## pectolite (NaCa2Si3O8(OH)), Si self-interstitial
r2SCAN with HSE06 band edges results
PL band width W(300 K) for hole capture by the +1 state: 0.95 eV

## TiWO4(100) surface (P2/m, no. 10), top layer O, then 2 O and Ti2W, from the bulk band edges
r2SCAN+U results
IP: 5.81 eV